DFT results

ωB97X-D3(BJ) gives the gas-phase oxidative addition Rh(Me-amd)(CO) + HBr → RhH(Me-amd)Br(CO) (Me-amd: N,N'-dimethylacetamidinate) a net charge on the Rh atom in reactant 1 by Hirshfeld partitioning of 0.21 e, a Br–H interatomic distance for the bond undergoing reaction in the second reactant of 1.42 Å, a Mayer bond order (MBO) of the reactive Br–H bond in the second reactant of 0.99 and a Hirshfeld charge of the bromine atom in the second reactant of -0.10 e. ωB97X-D3(BJ) gives the gas-phase oxidative-addition pathway from RhCl(CO) + HBr to RhHBrCl(CO) a net charge on the Rh atom in reactant 1 by Hirshfeld partitioning of 0.40 e, a Br–H interatomic distance for the bond undergoing reaction in the second reactant of 1.42 Å, a Mayer bond order (MBO) of the reactive Br–H bond in the second reactant of 0.99 and a Hirshfeld charge of the bromine atom in the second reactant of -0.10 e.